Within r²SCAN, Mg2CrN3 in Cmc21, orthorhombic is found to have a bulk modulus of 103 GPa.

Within r²SCAN, K2TaWO6 in I4/mmm, tetragonal is found to have a bulk modulus of 217 GPa.

Within r²SCAN, YZrSb in I4/mmm, tetragonal is found to have a bulk modulus of 79 GPa.

Y2ZnS4 thiospinel was studied in r²SCAN, where its bulk modulus equals 72 GPa.